First-principles data

| Compound | Space group | System | Theory | Remark | Computed band gap [eV] | measured |
|---|---|---|---|---|---|---|
| Ga5AlAs6 | P3m1 | uniaxial [1-100] strain of +1.6%, laterally clamped | PBEsol | doubtful: the gap is so narrow that the bands may be crossed or inverted | 0.06 | - |
| Cu | Fm-3m | +1.6% uniaxial strain along [110], other dimensions held | PBE | - | 0.00 | unstrained Cu (Fm-3m): band gap = 0 eV (a metal, no gap) |
| AlB3N4 | P-6m2 | at 4 gigapascals | PBE+D3(BJ) | - | 3.34 | - |
| YScO3 | P3m1 | - | HSE06 | - | 5.28 | YScO3 (amorphous): band gap = 6.0 eV (film) |